Computed values

formula, symmetry, method, result
europium indium iodide (EuInI3), Cmcm, HSE, calculated least direct gap 2.82 eV; calculated band gap with spin-orbit coupling 2.52 eV
titanium molybdenum nitride (Ti7MoN8), Fm-3m, r²SCAN, bulk modulus 305 GPa
Pt5Ga, C2/m, r²SCAN, nearest neighbours (Pt–Ga) 2.69 Å
barium cadmium sulfide (BaCd2S3), Cmc21, r²SCAN + spin-orbit coupling, valence spin splitting 0.00 meV; valence spin splitting coefficient α 0.06 eV Å; conduction spin splitting 0.00 meV
LaCr3(BO3)4, R32, r²SCAN+U, magnetisation 0.52 T
zinc iron fluoride (ZnFe4F12), C2/m, HSE, sizes of the largest moments within atomic spheres (Fe) 4.09 μB
indium rhodium oxide (In2Rh2O7), Fd-3m, r²SCAN, mean spins with what they induce (Rh) 1 μB
cesium rubidium uranium sulfide (Cs2RbUS4), P2/m, r²SCAN+rVV10, electron effective mass 22.00 m_e
holmium zirconium sulfide (Ho2ZrS5), Pnma, r²SCAN shifted to the HSE06 gap, refractive index at long wavelengths 2.81; electronic permittivity 7.91; refractive index at 589 nm 3.06; birefringence at long wavelengths 0.067; birefringence at 589 nm 0.100; onset of direct absorption at 1 per μm 2.51 eV
Ag2Zn2Ga, C2/c, r²SCAN, mean Bader charge (Ag) -0.24 e; mean Bader charge (Zn) 0.20 e; mean Bader charge (Ga) 0.08 e
InGaBi intermetallic, I4mm, r²SCAN+rVV10, formation energy 0.13 eV/atom
Y2CoRhAl4 intermetallic, Amm2, r²SCAN, reflectance (450 nm) 52 %; reflectance (550 nm) 52 %; reflectance (633 nm) 53 %; reflectance (650 nm) 54 %
Ca2Pt2Au intermetallic, C2/c, r²SCAN, permittivity at 633 nm (ε1) 1.3; permittivity at 633 nm (ε2) 15
Rh3PtGa2 intermetallic, Pmc21, r²SCAN, plasma frequency 2.71 eV; rms Fermi velocity 2.47 ×10⁵ m/s; resistivity times mean free path 17.9 ×10⁻¹⁶ Ω m²; lowest plasma frequency 2.39 eV; highest plasma frequency 3.04 eV; resistivity times mean free path along best axis 14.4 ×10⁻¹⁶ Ω m²
Cs2SBr6, Fm-3m, r²SCAN+rVV10 shifted to the HSE06 gap, direct absorption at 589 nm 0.00 per μm; efficiency of an ideal solar cell 0.5 μm thick by direct absorption 11.4 %
C16H16N2O4Zn, P2/c, r²SCAN+rVV10 shifted to the HSE06 gap, refractive index at long wavelengths 1.72; electronic permittivity 2.97; refractive index at 589 nm 1.78; birefringence at long wavelengths 0.086; birefringence at 589 nm 0.099; Abbe number 14